First-principles data

dissociation of adsorbed (CH3)3CNH2 into adsorbed (CH3)3CNH and H on (CH3)3CN-precovered Mo(110) (2.9 (CH3)3CN per nm²), 1.75 nm² cell by harmonic transition-state theory on r2SCAN+rVV10//rev-vdW-DF2 (remark: the same calculation in rev-vdW-DF2 missed its lab check on clean surfaces' barriers; may be too fast, as any rise to the separated fragments isn't counted) => log10(k1/s⁻¹), forward step, T = 200 °C 5.8, log10(k1/s⁻¹), forward step, T = 300 °C 7.1, log10(k1/s⁻¹), forward step, T = 400 °C 8.0, log10 of the reactive uptake coefficient at 300 °C, excluding site blocking by the layer -6.6
Zn3MgSe4 (space group P-43m), Sb_Zn, an ordered alloy by G0W0@r2SCAN + r2SCAN relaxation energies (remark: the host's gap may be too narrow; not converged with the cell's size; not checked against measurements) => (2+/+) defect level above the top of the valence band 0.58 eV, (+/0) defect level above the top of the valence band 2.24 eV, (0/-) defect level above the top of the valence band 2.66 eV
TiN(001)/amorphous SiO2/TiN(001) with an excess of 1.7 O atoms nm⁻², O atom (bonded to 1 Si at 1.61 Å and 1 Ti at 1.89 Å with an angle of 116°; 4.2 Å from the defect's centre; 1.9 Å into the amorphous SiO2 from the electrode's outer plane) at La on Si's site (2.9 Å into the amorphous SiO2 from the electrode's outer plane) in a stack by LAK ΔSCF on r2SCAN geometries (remark: atoms' shifts narrowly missed their lab check; one small model of the interface; atoms move off their sites; the shift's zero is unsure by a few tenths of an eV) => ΔBE(O 1s) vs. the defect-free a-SiO2 average at 3–5.5 Å from the metal -2.63 eV
amorphous In-Ga-Zn oxide (In:Ga:Zn = 1:3:6), Zn atom (bonded to 4 O; 3.82 Å from the defect) at interstitial H (charge -1; as a hydroxyl; nearest metals Ga at 2.3 Å, Zn at 2.3 Å, Zn at 2.6 Å, Zn at 2.7 Å and Zn at 2.8 Å) by r²SCAN (remark: not checked against measurements; a learned potential made the glass; metals trap two of the electrons, and in HSE06 such forms are almost never as stable as charge +1; without the cell's charged background, about 0.2 eV higher per unit of positive charge; with the core hole its sign may differ) => Zn 1s binding energy shift in the initial-state approximation, relative to the Zn mean in the pristine film 0.43 eV, initial-state Zn 1s core-level shift (CLS) from the same atom's binding energy in the pristine structure 0.05 eV
GaN(0001) with three Cl for every four top Ga atoms, recoil ejection of Cl from the surface, kick along the outward normal to the Cl atom, which has 1 Cl-Ga bond to the surface and is outermost, 1.05 nm² cell at 0 K, one trajectory after a recoil of 4.642 eV by r2SCAN molecular dynamics => force pulling the Cl atom back toward the surface at 10.46 fs 2.40 eV/Å, force pulling the Cl atom back toward the surface at 23.32 fs 1.98 eV/Å, force pulling the Cl atom back toward the surface at 38.99 fs 1.36 eV/Å, force pulling the Cl atom back toward the surface at 55.83 fs 0.94 eV/Å, force pulling the Cl atom back toward the surface at 75.48 fs 0.39 eV/Å
SiO2/Al0.25Ga0.75N stack with interfaces on the polar Al0.25Ga0.75N faces, N atom (bonded to 1 Si at 1.80 Å and 3 Ga at 2.00 to 2.02 Å; 3.3 Å from the defect's centre; 0.5 Å into the Al0.25Ga0.75N from the interface at the N face (000-1) of Al0.25Ga0.75N) at an N dangling bond (backed by two Al and one Ga) with O in place of the N (charge 0; 1.0 Å into the Al0.25Ga0.75N from the interface at the N face (000-1) of Al0.25Ga0.75N) in a stack by HSE06 ΔSCF (remark: atoms' shifts narrowly missed their lab check; one small model of the interface) => ΔEB(N 1s) with respect to the mean EB inside the Al0.25Ga0.75N without the defect 1.03 eV
aqueous oxidation of the Si-Sb bond of SiH2(OH)-SbH2 (a cluster model of antimony-doped silicon) by peracetic acid with HF, 3 further explicit waters, etchant at 1 mol/L, its parts already together, an alternative to the lowest path found, multistep oxidation by PBE0-D3(BJ)/SMD//B3LYP-D4 (remark: this method missed its lab check; rough, as a constrained structure stands in for a saddle) => largest free energy barrier at 25 °C measured from the reactants or any preceding minimum 62.5 kJ/mol
in-plane migration of the N interstitial along the Σ5 (310)[001] symmetric tilt boundary of CsCl-structure IrAl by RPBE (remark: not checked against measurements) => migration barrier in the easiest direction minus the bulk's, plus the segregation energy -2.21 eV
wurtzite beryllium oxide (space group P63mc), As_O, neutral, 1 unpaired electron, 1e20 defects/cm³, averaged over directions by r2SCAN + T-matrix and Boltzmann transport (remark: this method missed its lab check; leaves out scattering by the defect's spin or reorientation) => kL (T = 200 K) 135 W m⁻¹ K⁻¹, kL (T = 400 K) 99.4 W m⁻¹ K⁻¹, kL (T = 600 K) 76.5 W m⁻¹ K⁻¹
Ir(MeCp)(chd) adsorbed on Ir(100), chd: 1,3-cyclohexadiene by rev-vdW-DF2 (remark: an adsorbate's ring lies on the surface, and has nearly left its metal) => shortest bond between an Ir atom of the adsorbate and an Ir atom of the surface 2.65 Å, smallest bond length between C of the adsorbate and Ir of the surface 2.10 Å, longest C–C bond in the adsorbed species 1.54 Å, longest Ir-C bond length in the adsorbate 2.24 Å
gas-phase dissociative ionization e⁻ + P(NH2)(OtBu)2 → P(OtBu)2 + NH2⁺ + 2 e⁻ by ωB97M-V//ωB97X-D3(BJ) (remark: not checked against measurements) => thermodynamic energy threshold E_thr at 0 K 14.75 eV
monoclinic ZrO2 (space group P21/c), Li on Zr's site, charge -2, spin 1/2, about C1 symmetry, nucleus: Zr with 7 O at 2.03 to 2.25 Å, 2.17 Å from the atom with the most spin by DD-PBE0 on HSE06 geometries (remark: this charge is never the stable one; the isotropic part lacks core polarization) => axial hyperfine parameter b of ⁹¹Zr (defined by A∥ = a + 2b) 0.69 MHz